| Formula | Symmetry | Method | Maximum ρλ over the transport axes [×10⁻¹⁶ Ω m²] |
|---|---|---|---|
| BaTiSe3 | C222_1 | r²SCAN+rVV10 | 420 |
| ZrTi3C2Sb2 | P3m1 | DFT (r2SCAN) | 20.9 |